DFT results

| crystal | symmetry | case | theory | CBM depth below vacuum [eV] | measured |
|---|---|---|---|---|---|
| HfSnO4 | Cmmm | (010) surface, 13.6 Å film | HSE06@PBE | 5.1 | - |
| Si (silicon) | - | (111) face, 9.5 Å film with H-terminated surfaces | r²SCAN | 3.6 | - |
| alpha-SnO | P4/nmm | sheet, 2 layers | PBE+D3(BJ) | 3.5 | SnO (P4/nmm): electron affinity = 3.8 eV (printed film about 4 nm thick, UPS) |
| t-lanthanum niobate | - | (001) face, 5.9 Å thin film | rev-vdW-DF2 | 2.8 | - |
| monoclinic SbBr3 (antimony tribromide) | #12 | isolated sheet, 1L | PBE+D3(BJ) | 4.2 | - |
| monoclinic SnSSe | #12 | isolated sheet, 1L | PBEsol+D3(BJ) | 5.3 | - |
| CuPt-ordered GaAlAs2 | R3m | (11-20) surface, 8.1 Å film | HSE06@PBE | 3.8 | - |
| wurtzite aluminum arsenide | - | (11-20) face, 6.1 Å thin film | r²SCAN | 4.4 | AlAs (zincblende, F-43m): electron affinity = 3.5 eV (298 K) |